a 10 µm thick 3C-C layer with a doping concentration of 5 × 10¹⁵ cm⁻³ was studied in Golden-rule ionisation rates on PBE orbitals with energies corrected to HSE06, where its holes' ionisation threshold equals 7.74 eV.